{"compound": "a single H adatom on bare monoclinic ZrO2(-111)", "method": "transition-state theory on r2SCAN+rVV10", "remark": "this method missed its lab check on barriers; it may desorb before it hops; may depend on the cell and k-mesh", "single-path hopping rate in the most favourable direction at 25 °C [s⁻¹]": 8.8e-16, "single-path hopping rate in the most favourable direction at 100 °C [s⁻¹]": 3.8e-10, "single-path hopping rate in the most favourable direction at 250 °C [s⁻¹]": 0.0010, "single-path hopping rate in the most favourable direction at 400 °C [s⁻¹]": 3.7}
{"compound": "a single W adatom on Al(111) under 3% of biaxial compression", "method": "transition-state theory on PBEsol", "remark": "not checked against measurements; the adatom is metastable, as it's lower once it enters or rearranges the surface; the prefactor is assumed, and may be tenfold off", "single-path hopping rate in the most favourable direction at 25 °C [s⁻¹]": 250, "single-path hopping rate in the most favourable direction at 100 °C [s⁻¹]": 38000, "single-path hopping rate in the most favourable direction at 250 °C [s⁻¹]": 1.3e+07, "single-path hopping rate in the most favourable direction at 400 °C [s⁻¹]": 3.5e+08}
{"compound": "a single Ga adatom on monolayer 1T-ZrS2", "method": "transition-state theory on HSE06//r2SCAN+rVV10 with r2SCAN+rVV10's prefactor", "remark": "the same calculation in r2SCAN+rVV10 missed its lab check on barriers; the program warned about an electronic state; may depend on the cell and k-mesh", "single-path hopping rate in the most favourable direction at 25 °C [s⁻¹]": 1.2e+10, "single-path hopping rate in the most favourable direction at 100 °C [s⁻¹]": 3.4e+10}
{"compound": "rhodium adatom on tungsten (100)", "method": "transition-state theory on r2SCAN+rVV10", "remark": "this method missed its lab check on barriers; the slab's magnetism may be an artefact", "single-path hopping rate in the most favourable direction at 25 °C [s⁻¹]": 1.8e-05, "single-path hopping rate in the most favourable direction at 100 °C [s⁻¹]": 0.047, "single-path hopping rate in the most favourable direction at 250 °C [s⁻¹]": 380, "single-path hopping rate in the most favourable direction at 400 °C [s⁻¹]": 55000}
{"compound": "individual Co adatom on Ag(111) at +3% (tensile) in-plane biaxial strain", "method": "transition-state theory on RPBE with r2SCAN+rVV10's prefactor", "remark": "not checked against measurements; only a scale, as the barrier is under 3 kT", "single-path hopping rate in the most favourable direction at 25 °C [s⁻¹]": 5.4e+11, "single-path hopping rate in the most favourable direction at 100 °C [s⁻¹]": 7.2e+11, "single-path hopping rate in the most favourable direction at 250 °C [s⁻¹]": 1e+12, "single-path hopping rate in the most favourable direction at 400 °C [s⁻¹]": 1.2e+12}
{"compound": "isolated Mn adatom on Ru(0001) under 3% biaxial compressive strain", "method": "transition-state theory on RPBE with r2SCAN+rVV10's prefactor", "remark": "not checked against measurements; only a scale, as the barrier is under 3 kT", "single-path hopping rate in the most favourable direction at 250 °C [s⁻¹]": 1.3e+11, "single-path hopping rate in the most favourable direction at 400 °C [s⁻¹]": 2.4e+11}
{"compound": "boron adatom on palladium (100)", "method": "transition-state theory on r2SCAN+rVV10 with PBEsol's prefactor", "remark": "this method missed its lab check on barriers; the saddle lies beneath the surface; the slab's magnetism may be an artefact", "single-path hopping rate in the most favourable direction at 25 °C [s⁻¹]": 0.0064, "single-path hopping rate in the most favourable direction at 100 °C [s⁻¹]": 7.7, "single-path hopping rate in the most favourable direction at 250 °C [s⁻¹]": 25000, "single-path hopping rate in the most favourable direction at 400 °C [s⁻¹]": 2.3e+06}
{"compound": "single Pd adatom on clean ZrN(100)", "method": "transition-state theory on r2SCAN+rVV10", "remark": "this method missed its lab check on barriers; the program warned about an electronic state", "single-path hopping rate in the most favourable direction at 25 °C [s⁻¹]": 7.7e+08, "single-path hopping rate in the most favourable direction at 100 °C [s⁻¹]": 3.3e+09, "single-path hopping rate in the most favourable direction at 250 °C [s⁻¹]": 1.7e+10, "single-path hopping rate in the most favourable direction at 400 °C [s⁻¹]": 4.2e+10}
{"compound": "a single Co adatom on one layer of pseudomorphic Pt on Ir(111)", "method": "transition-state theory on RPBE with r2SCAN+rVV10's prefactor", "remark": "not checked against measurements; the added element's arrangement is assumed; only a scale, as the barrier is under 3 kT", "single-path hopping rate in the most favourable direction at 250 °C [s⁻¹]": 7.3e+10, "single-path hopping rate in the most favourable direction at 400 °C [s⁻¹]": 1.3e+11}
{"compound": "a single S adatom on Rh(100)", "method": "transition-state theory on PBEsol with r2SCAN+rVV10's prefactor", "remark": "the same calculation in r2SCAN+rVV10 missed its lab check on barriers", "single-path hopping rate in the most favourable direction at 25 °C [s⁻¹]": 6.3e-09, "single-path hopping rate in the most favourable direction at 100 °C [s⁻¹]": 9.9e-05, "single-path hopping rate in the most favourable direction at 250 °C [s⁻¹]": 6.0, "single-path hopping rate in the most favourable direction at 400 °C [s⁻¹]": 2700}
{"compound": "a single Hf adatom on bare CoSi2(111), ending in a Si-Co-Si trilayer", "method": "transition-state theory on rev-vdW-DF2 with r2SCAN+rVV10's prefactor", "remark": "the same calculation in r2SCAN+rVV10 missed its lab check on barriers", "single-path hopping rate in the most favourable direction at 25 °C [s⁻¹]": 2.2e-13, "single-path hopping rate in the most favourable direction at 100 °C [s⁻¹]": 2.5e-08, "single-path hopping rate in the most favourable direction at 250 °C [s⁻¹]": 0.015, "single-path hopping rate in the most favourable direction at 400 °C [s⁻¹]": 25}
{"compound": "gold adatom on hafnium (0001)", "method": "transition-state theory on r2SCAN+rVV10 with PBEsol's prefactor", "remark": "this method missed its lab check on barriers; the program warned about an electronic state; the slab's magnetism may be an artefact", "single-path hopping rate in the most favourable direction at 25 °C [s⁻¹]": 1.5e+08, "single-path hopping rate in the most favourable direction at 100 °C [s⁻¹]": 9.2e+08, "single-path hopping rate in the most favourable direction at 250 °C [s⁻¹]": 7.5e+09, "single-path hopping rate in the most favourable direction at 400 °C [s⁻¹]": 2.4e+10}
{"compound": "isolated B adatom on single-layer hexagonal BN", "method": "transition-state theory on HSE06//r2SCAN+rVV10 with r2SCAN+rVV10's prefactor", "remark": "the same calculation in r2SCAN+rVV10 missed its lab check on barriers", "single-path hopping rate in the most favourable direction at 25 °C [s⁻¹]": 8e+07, "single-path hopping rate in the most favourable direction at 100 °C [s⁻¹]": 9e+08, "single-path hopping rate in the most favourable direction at 250 °C [s⁻¹]": 1.5e+10, "single-path hopping rate in the most favourable direction at 400 °C [s⁻¹]": 7e+10}
{"compound": "antimony adatom on titanium (0001)", "method": "transition-state theory on RPBE with PBEsol's prefactor", "remark": "the same calculation in r2SCAN+rVV10 missed its lab check on barriers; only a scale, as the barrier is under 3 kT", "single-path hopping rate in the most favourable direction at 25 °C [s⁻¹]": 3.6e+11, "single-path hopping rate in the most favourable direction at 100 °C [s⁻¹]": 5e+11, "single-path hopping rate in the most favourable direction at 250 °C [s⁻¹]": 7.4e+11, "single-path hopping rate in the most favourable direction at 400 °C [s⁻¹]": 9.3e+11}
{"compound": "single Hf atom adsorbed on the bare Ta-terminated θ-TaN(0001) surface", "method": "transition-state theory on r2SCAN+rVV10 with rev-vdW-DF2's prefactor", "remark": "this method missed its lab check on barriers; the slab's magnetism may be an artefact", "single-path hopping rate in the most favourable direction at 25 °C [s⁻¹]": 2.8e+07, "single-path hopping rate in the most favourable direction at 100 °C [s⁻¹]": 2.6e+08, "single-path hopping rate in the most favourable direction at 250 °C [s⁻¹]": 3.2e+09, "single-path hopping rate in the most favourable direction at 400 °C [s⁻¹]": 1.3e+10}
{"compound": "a single Ru adatom on Pt(111) under 3% of biaxial compression", "method": "transition-state theory on r2SCAN+rVV10", "remark": "not checked against measurements", "single-path hopping rate in the most favourable direction at 25 °C [s⁻¹]": 9.8e+09, "single-path hopping rate in the most favourable direction at 100 °C [s⁻¹]": 3e+10, "single-path hopping rate in the most favourable direction at 250 °C [s⁻¹]": 1.1e+11}
{"compound": "a single Sn adatom on Re(0001)", "method": "transition-state theory on r2SCAN+rVV10", "remark": "this method missed its lab check on barriers; only a scale, as the barrier is under 3 kT", "single-path hopping rate in the most favourable direction at 400 °C [s⁻¹]": 1.5e+11}
{"compound": "a single Ge adatom on bare wurtzite ZnO(10-10)", "method": "transition-state theory on r2SCAN+rVV10", "remark": "this method missed its lab check on barriers; a lower site may have been missed; the adatom is metastable, as it's lower once it enters or rearranges the surface; the prefactor is assumed, and may be tenfold off", "single-path hopping rate in the most favourable direction at 25 °C [s⁻¹]": 5.8e+08, "single-path hopping rate in the most favourable direction at 100 °C [s⁻¹]": 3e+09, "single-path hopping rate in the most favourable direction at 250 °C [s⁻¹]": 1.9e+10, "single-path hopping rate in the most favourable direction at 400 °C [s⁻¹]": 5.4e+10}
{"compound": "a single Mn adatom on graphene under 3% of biaxial tension", "method": "transition-state theory on rev-vdW-DF2 with r2SCAN+rVV10's prefactor", "remark": "the same calculation in r2SCAN+rVV10 missed its lab check on barriers; a closer site of lower spin may have been missed", "single-path hopping rate in the most favourable direction at 25 °C [s⁻¹]": 1.2e+11}
{"compound": "individual Pt adatom on Cu(111) at +1.5% (tensile) in-plane biaxial strain", "method": "transition-state theory on PBEsol with r2SCAN+rVV10's prefactor", "remark": "not checked against measurements; only a scale, as the barrier is under 3 kT", "single-path hopping rate in the most favourable direction at 25 °C [s⁻¹]": 2e+11, "single-path hopping rate in the most favourable direction at 100 °C [s⁻¹]": 3.1e+11, "single-path hopping rate in the most favourable direction at 250 °C [s⁻¹]": 5.3e+11, "single-path hopping rate in the most favourable direction at 400 °C [s⁻¹]": 7.1e+11}
{"compound": "single tungsten adatom on the (110) surface of tantalum whose outermost layer is 25 at.% tungsten", "method": "transition-state theory on RPBE with r2SCAN+rVV10's prefactor", "remark": "not checked against measurements; the added element's arrangement is assumed", "single-path hopping rate in the most favourable direction at 25 °C [s⁻¹]": 8.9e-12, "single-path hopping rate in the most favourable direction at 100 °C [s⁻¹]": 4.5e-07, "single-path hopping rate in the most favourable direction at 250 °C [s⁻¹]": 0.11, "single-path hopping rate in the most favourable direction at 400 °C [s⁻¹]": 100}
{"compound": "lone Au adatom on an octahedrally coordinated (1T) PtSe2 monolayer", "method": "transition-state theory on PBEsol with r2SCAN+rVV10's prefactor", "remark": "the same calculation in r2SCAN+rVV10 missed its lab check on barriers", "single-path hopping rate in the most favourable direction at 25 °C [s⁻¹]": 1.1e+09, "single-path hopping rate in the most favourable direction at 100 °C [s⁻¹]": 4.5e+09, "single-path hopping rate in the most favourable direction at 250 °C [s⁻¹]": 2.2e+10, "single-path hopping rate in the most favourable direction at 400 °C [s⁻¹]": 5.2e+10}
{"compound": "single Al atom adsorbed on Si(111) with a monolayer of F (one atop each top-layer Si atom)", "method": "transition-state theory on PBEsol with r2SCAN+rVV10's prefactor", "remark": "the same calculation in r2SCAN+rVV10 missed its lab check on barriers; an idealized termination; only a scale, as the barrier is under 3 kT", "single-path hopping rate in the most favourable direction at 25 °C [s⁻¹]": 1.9e+11, "single-path hopping rate in the most favourable direction at 100 °C [s⁻¹]": 3e+11, "single-path hopping rate in the most favourable direction at 250 °C [s⁻¹]": 5.1e+11, "single-path hopping rate in the most favourable direction at 400 °C [s⁻¹]": 6.9e+11}
{"compound": "single Re adatom on clean tetragonal W2N(001) (β-Mo2N structure)", "method": "transition-state theory on rev-vdW-DF2", "remark": "the same calculation in r2SCAN+rVV10 missed its lab check on barriers; the adatom is metastable, as it's lower once it enters or rearranges the surface; functionals disagree on its spin; the surface is metastable, as it has a lower form", "single-path hopping rate in the most favourable direction at 25 °C [s⁻¹]": 1.5e-12, "single-path hopping rate in the most favourable direction at 100 °C [s⁻¹]": 9.9e-08, "single-path hopping rate in the most favourable direction at 250 °C [s⁻¹]": 0.030, "single-path hopping rate in the most favourable direction at 400 °C [s⁻¹]": 33}
{"compound": "single W adatom on monolayer WS2 under 1.5% of biaxial tension", "method": "transition-state theory on r2SCAN+rVV10", "remark": "this method missed its lab check on barriers; the adatom is metastable, as it's lower once it enters or rearranges the surface", "single-path hopping rate in the most favourable direction at 25 °C [s⁻¹]": 980000, "single-path hopping rate in the most favourable direction at 100 °C [s⁻¹]": 2.2e+07, "single-path hopping rate in the most favourable direction at 250 °C [s⁻¹]": 7.8e+08, "single-path hopping rate in the most favourable direction at 400 °C [s⁻¹]": 5.6e+09}
{"compound": "boron adatom on osmium (0001)", "method": "transition-state theory on RPBE with r2SCAN+rVV10's prefactor", "remark": "the same calculation in r2SCAN+rVV10 missed its lab check on barriers", "single-path hopping rate in the most favourable direction at 25 °C [s⁻¹]": 1100, "single-path hopping rate in the most favourable direction at 100 °C [s⁻¹]": 110000, "single-path hopping rate in the most favourable direction at 250 °C [s⁻¹]": 2.1e+07, "single-path hopping rate in the most favourable direction at 400 °C [s⁻¹]": 3.9e+08}
{"compound": "one P adatom on the clean monoclinic HfO2(-111) surface", "method": "transition-state theory on rev-vdW-DF2 with r2SCAN+rVV10's prefactor", "remark": "the same calculation in r2SCAN+rVV10 missed its lab check on barriers", "single-path hopping rate in the most favourable direction at 25 °C [s⁻¹]": 9.6e-08, "single-path hopping rate in the most favourable direction at 100 °C [s⁻¹]": 0.00086, "single-path hopping rate in the most favourable direction at 250 °C [s⁻¹]": 28, "single-path hopping rate in the most favourable direction at 400 °C [s⁻¹]": 8800}
{"compound": "single Nb adatom on clean TiC(100)", "method": "transition-state theory on r2SCAN+rVV10", "remark": "this method missed its lab check on barriers", "single-path hopping rate in the most favourable direction at 25 °C [s⁻¹]": 0.19, "single-path hopping rate in the most favourable direction at 100 °C [s⁻¹]": 110, "single-path hopping rate in the most favourable direction at 250 °C [s⁻¹]": 170000, "single-path hopping rate in the most favourable direction at 400 °C [s⁻¹]": 1e+07}
{"compound": "palladium adatom on zirconium (0001)", "method": "transition-state theory on r2SCAN+rVV10 with PBEsol's prefactor", "remark": "this method missed its lab check on barriers; the slab's magnetism may be an artefact", "single-path hopping rate in the most favourable direction at 25 °C [s⁻¹]": 8.3e+07, "single-path hopping rate in the most favourable direction at 100 °C [s⁻¹]": 6.7e+08, "single-path hopping rate in the most favourable direction at 250 °C [s⁻¹]": 7.2e+09, "single-path hopping rate in the most favourable direction at 400 °C [s⁻¹]": 2.7e+10}
{"compound": "a single V adatom on Au(100)", "method": "transition-state theory on PBEsol with r2SCAN+rVV10's prefactor", "remark": "the same calculation in r2SCAN+rVV10 missed its lab check on barriers", "single-path hopping rate in the most favourable direction at 25 °C [s⁻¹]": 3.1e-05, "single-path hopping rate in the most favourable direction at 100 °C [s⁻¹]": 0.091, "single-path hopping rate in the most favourable direction at 250 °C [s⁻¹]": 810, "single-path hopping rate in the most favourable direction at 400 °C [s⁻¹]": 130000}
{"compound": "a single Ta adatom on Zn(0001)", "method": "transition-state theory on PBEsol with r2SCAN+rVV10's prefactor", "remark": "the same calculation in r2SCAN+rVV10 missed its lab check on barriers", "single-path hopping rate in the most favourable direction at 25 °C [s⁻¹]": 1.5e-06, "single-path hopping rate in the most favourable direction at 100 °C [s⁻¹]": 0.0076, "single-path hopping rate in the most favourable direction at 250 °C [s⁻¹]": 130, "single-path hopping rate in the most favourable direction at 400 °C [s⁻¹]": 29000}
{"compound": "single Al adatom on bare rutile TiO2(110)", "method": "transition-state theory on r2SCAN+rVV10", "remark": "this method missed its lab check on barriers; the adatom is metastable, as it's lower once it enters or rearranges the surface; may depend on the cell and k-mesh; depends on the slab's thickness", "single-path hopping rate in the most favourable direction at 25 °C [s⁻¹]": 72, "single-path hopping rate in the most favourable direction at 100 °C [s⁻¹]": 19000, "single-path hopping rate in the most favourable direction at 250 °C [s⁻¹]": 1.2e+07, "single-path hopping rate in the most favourable direction at 400 °C [s⁻¹]": 4.2e+08}